First-principles data

WIrCoCu [F-43m] by MACE-MPA-0 (machine-learned potential) => formation energy 0.05 eV per atom